Calculated properties

compound  symmetry  case  theory  remark  result
o-phase Hf₀.₅Zr₀.₅O₂ MIM stack (TiN(111) electrodes, O excess of 5.6 atoms nm⁻²)  -  Hf atom (bonded to 6 O at 2.05 to 2.40 Å and 1 N at 2.09 Å; 2.1 Å from the defect's centre; 2.8 Å into the orthorhombic Hf0.5Zr0.5O2 from the electrode's outer plane that the polarization points towards) at an O vacancy (1.5 Å outside the electrode's outer plane that the polarization points towards) in a stack  PBEsol ΔSCF on r²SCAN geometries  atoms' shifts narrowly missed their lab check; one small model of the interface; the oxide has a head-to-head domain wall; includes a wider rearrangement of the stack; atoms move off their sites; a final state screened by an electron from the metal, up to 1 eV under the poorly screened one; the oxide's binding energies are probably too high  ΔE_B(Hf 4f) relative to HfF₄ vapor (solid referred to the Fermi level, vapor to the vacuum level) -8.64 eV
molybdenum  Im3̄m  ordered Se-for-Mo substitution (1 per 16 Mo sites), neutral Mo₁₅Se supercell, space group Pm-3m, uniaxial tension along [100], transverse stresses relaxed  r2SCAN  -  elastic strain energy per atom under a tensile strain of 13.3% 194.0 meV/atom; elastic strain energy per atom under a tensile strain of 15% 231.7 meV/atom; elastic strain energy per atom under a tensile strain of 17.5% 281.5 meV/atom
gas-phase protolysis Si(CH3)3(N(CH3)2) + CH3C(O)OH → Si(CH3)2(N(CH3)2)(OC(CH3)(O)) + CH4  -  -  transition-state theory with Eckart tunneling on PW6B95-D3(BJ)//ωB97X-D3(BJ)  the same calculation in ωB97M-V missed its lab check on rates  log₁₀ of the second-order rate constant (cm³ molecule⁻¹ s⁻¹) in the infinite-pressure limit at 100 °C -36.9; log₁₀ of the second-order rate constant (cm³ molecule⁻¹ s⁻¹) in the infinite-pressure limit at 200 °C -32.6; log₁₀ of the second-order rate constant (cm³ molecule⁻¹ s⁻¹) in the infinite-pressure limit at 300 °C -29.7; log₁₀ of the second-order rate constant (cm³ molecule⁻¹ s⁻¹) in the infinite-pressure limit at 400 °C -27.7
the Σ83 (735)[11-2] symmetric tilt grain boundary in rock-salt ZrN  -  -  r2SCAN  not checked against measurements  work of separation relative to the crystal's relaxed free surfaces 2.87 J m-2; bulk work of separation W_sep for the same planes as the GB 5.20 J m-2
Rh(CH₂CHCH₂)(CO)₂* dissociation to Rh(CH₂CHCH)(CO)₂* + H* on O/Rh(211) with 7.5 O atoms/nm²  -  simulation cell of 1.07 nm² in the surface plane  r²SCAN+rVV10//rev-vdW-DF2  the same calculation in rev-vdW-DF2 missed its lab check on clean surfaces' barriers; the layer rearranges into a higher form than its reference, and a lower one may exist; the slab's lower magnetic state isn't used  activation energy (E_a) relative to the adsorbed reactant state 0.61 eV; TS energy vs. gas-phase reactant -2.39 eV
amorphous In-Ga-Zn oxide (In:Ga:Zn = 1:3:6)  -  O atom (neighbours Ga at 1.88 Å (which has 4 O), Zn at 2.06 Å (4 O), Zn at 2.09 Å (4 O), In at 2.17 Å (5 O); 2.38 Å from the defect) at an O vacancy (charge +2; the missing O was bonded to 1 Ga and 3 Zn; nearest metals Zn at 2.2 Å, Ga at 2.3 Å, Zn at 2.5 Å, Zn at 2.6 Å and Ga at 3.1 Å), 1 eV broadening, energy scale calibrated to ZnO's measured peak  r²SCAN with half a core hole  not checked against measurements; a learned potential made the glass; includes a lasting rearrangement of the glass  maximum cross-section σ_max of the 1st of 4 O K-edge absorption peaks 1.27 Mb; absolute height of the 2nd of 4 peaks in the oxygen K-edge absorption spectrum 0.99 Mb; O K-edge NEXAFS cross section at the 3rd of 4 maxima 0.85 Mb; O K-edge XAS intensity at the top of peak 4 of 4 (as a cross section) 0.52 Mb
rutile titanium(IV) oxide  P4₂/mnm  point defect Tc_Ti, N↑ − N↓ equivalent to 1 μB at q = +2 and 2 μB at q = +1  HISS  depends on the cell's size  generalised configuration coordinate offset ΔQ between the +2 and +1 charge states 2.25 amu^½ Å; largest atomic displacement between the +2 and +1 charge states 0.12 angstrom
reaction dmap* + HI* → Hdmap* + I* on Cu(111)  -  Hdmap: 1-dimethylamino-2-propanol, dmap: 1-dimethylamino-2-propoxide  harmonic transition-state theory on r²SCAN+rVV10//rev-vdW-DF2  the same calculation in rev-vdW-DF2 missed its lab check on barriers; a lower path, on which other bonds change too, may exist  log10 of the forward rate coefficient in s⁻¹ per surface site at 200 °C, for unit coverages of the reactants 7.4; log10 of the forward rate coefficient in s⁻¹ per surface site at 300 °C, for unit coverages of the reactants 8.3; log10 of the forward rate coefficient in s⁻¹ per surface site at 400 °C, for unit coverages of the reactants 8.8; log10 of the reverse rate constant in s⁻¹ at 300 °C, per site at unit coverages -2.0